With r²SCAN with HSE06 band edges, we obtain for F on the S site in Ga3Al2P3S3 [Pmm2, no. 25] (1b site (0, 0.5, 0.22)) a unpaired electrons (charge +1) of 0.00, a unpaired electrons (charge 0) of 1 and a unpaired electrons (charge -1) of 0.00.

Calculations on H in an interstitial position in rhombohedral MoS2 with r²SCAN+rVV10 with HSE06 band edges yield a unpaired electrons (charge +1) of 0.00, a unpaired electrons (charge 0) of 1 and a unpaired electrons (charge -1) of 0.00.

Calculations on In vacancy in ZnIn2SnP4 [I-42m] with r²SCAN with HSE06 band edges yield a unpaired electrons (charge +1) of 0.00, a unpaired electrons (charge 0) of 1, a unpaired electrons (charge -1) of 0.00 and a unpaired electrons (charge -3) of 0.00.

With r²SCAN with HSE06 band edges, we obtain for Cl on O's site in Sr5V3O12F [P63/m] (site 12i at 0.09 0.34 0.57) (remark: further charges may be stable) a unpaired electrons (charge +1) of 0.00 and a unpaired electrons (charge 0) of 1.

Calculations on a missing Sb atom in half-Heusler NbRuSb with r²SCAN with HSE06 band edges yield a unpaired electrons (charge +1) of 0.00 and a unpaired electrons (charge 0) of 1.

With r²SCAN with HSE06 band edges, we obtain for Mn on the Ga site in ordered Ga0.25Al1.75O3 [R-3, no. 148] a unpaired electrons (charge +1) of 3, a unpaired electrons (charge 0) of 4, a unpaired electrons (charge -1) of 5 and a unpaired electrons (charge -3) of 5.

Calculations on Nb on the Ti site in Ca2Ti3O8 [C2/m, no. 12] (4h site at (0, 0.27, 0.5)) with r²SCAN with HSE06 band edges (remark: further charges may be stable) yield a unpaired electrons (charge +1) of 0.00 and a unpaired electrons (charge 0) of 1.

With r²SCAN+rVV10 with HSE06 band edges, we obtain for Li in an interstitial position in V2O5 [C2/m, no. 12] (remark: further charges may be stable) a unpaired electrons (charge +1) of 0.00 and a unpaired electrons (charge 0) of 1.

Calculations on N on the O site in Y3BiO7 [P-1, no. 2] (2i position, fractional coordinates 0.3, 0.07, 0.51) with r²SCAN with HSE06 band edges yield a unpaired electrons (charge +3) of 0.00, a unpaired electrons (charge +1) of 0.00, a unpaired electrons (charge 0) of 1 and a unpaired electrons (charge -1) of 0.00.

With r²SCAN with HSE06 band edges, we obtain for W on the Sb site in Ba3SrSb2O9 [P-1, no. 2] (2i position, fractional coordinates 0.31, 0.65, 0.34) a unpaired electrons (charge +1) of 0.00, a unpaired electrons (charge 0) of 1 and a unpaired electrons (charge -1) of 0.00.

With r²SCAN with HSE06 band edges, we obtain for an O interstitial in O3-NaRhO2 [R-3m, no. 166] (remark: further charges may be stable) a unpaired electrons (charge 0) of 0.00 and a unpaired electrons (charge -1) of 1.

With r²SCAN with HSE06 band edges, we obtain for Ni on the Mg site in Bi2Mg4O9 [P-3c1, no. 165] (4d site at (1/3, 2/3, 0.02)) a unpaired electrons (charge +2) of 0.00, a unpaired electrons (charge +1) of 1 and a unpaired electrons (charge 0) of 2.

With r²SCAN+rVV10 with HSE06 band edges, we obtain for Cr on the Sc site in ScPSe3S [P-1, no. 2] a unpaired electrons (charge 0) of 3.

Calculations on N on the O site in LaSiBO5 stillwellite [P3_1, no. 144] (Wyckoff position 3a (0.33, 0.14, 0.31)) with r²SCAN with HSE06 band edges yield a unpaired electrons (charge +1) of 0.00, a unpaired electrons (charge 0) of 1 and a unpaired electrons (charge -1) of 0.00.

With r²SCAN+rVV10 with HSE06 band edges, we obtain for Li on the Mg site in ordered Mg0.5Cd0.25Zn0.25Se [I-42m, no. 121] (remark: further charges may be stable) a unpaired electrons (charge 0) of 1 and a unpaired electrons (charge -1) of 0.00.

With r²SCAN with HSE06 band edges, we obtain for a Cs interstitial in CsOH·2H2O [Pca2_1, no. 29] a unpaired electrons (charge +1) of 0.00 and a unpaired electrons (charge 0) of 1.